Computed values

formula; space group; theory; remark; excess enthalpy over a mechanical mixture of P4/mmm TiMn2Cd and P4/mmm TiPd2Cd [meV/atom]
Ti2MnPd3Cd2; #69; GGA-PBEsol; doubtful: the cell and its end members may not have kept one structure; 29.82